MACE-MPA-0 (machine-learned potential) gives Rb3RhH6 (Fm-3m) (-1.6% uniaxial strain along [110]) a volume of 16.0 Å³/atom.
GGA-PBEsol gives Cd$_2$YAsO$_6$ (R3) a lowest optical phonon at the zone centre (negative if imaginary) of 79.45 cm⁻¹, a mean electronic relative permittivity of 4.801 and a long-wavelength refractive index (mean over directions) of 2.191.